First-principles data

When L12 TiAl3 [Pm-3m] is calculated with optPBE-vdW, the N(E) within ~0.4 eV of E$_{F}$ is 0.563 states/eV per atom.